Simulation summary

We ran rev-vdW-DF2 on 1T-IrTe2 and found that its formation enthalpy is -0.23 eV/atom. When MgSeO4 in Cmcm, No. 63 (cell parameters taken from MgSO4) is calculated with DFT-PBEsol, the softest optical mode frequency at q = 0 (negative if unstable) is 122.2 cm-1, the mean clamped-ion dielectric constant is 3.131 and the long-wavelength refractive index n_∞ averaged over polarisation directions is 1.770.